Simulation summary

Q: What does rev-vdW-DF2 on r2SCAN+rVV10 geometries give for one NO molecule in hydrogenated amorphous silicon, with 10% H (modelled as H12Si108) (at one cell's lowest site, centred 2.74 Å from the nearest atom of the undisturbed glass, closest contact O to H 2.59 Å) (remark: not checked against measurements; a learned potential made the glass; the search can miss sites where the gas takes an electron or reacts; for the intact gas, which may also react with the glass)?
A: The solution energy E_sol (gas-phase reference, negative = bound) is -0.51 eV.

Task: estimate the LAK on r2SCAN geometries result for an H atom (neighbours In at 1.81 Å (which has 5 O), In at 1.99 Å (5 O); nearest O at 2.65 and 2.88 Å) at an O vacancy holding one H (charge +1; as H on metal; the missing O was bonded to 3 In; nearest metals In at 2.0 Å, In at 2.2 Å, In at 2.5 Å, Ga at 3.4 Å and In at 3.4 Å) in amorphous In-Ga oxide (In:Ga = 1:1) (remark: such values missed their lab check, which had only other elements; a learned potential made the glass).
Answer: nuclear quadrupole coupling constant C_Q of ²H 0.071 MHz and quadrupolar asymmetry 0.16